Crystal, Theory, Remark, Insulator mass density ρ [g/cm3], Electronic dielectric constant of the gate insulator
amorphous Ge2Y2O7 on Si, DFT (r2SCAN), a learned potential made the glass; this method failed its lab check, 4.584, 3.280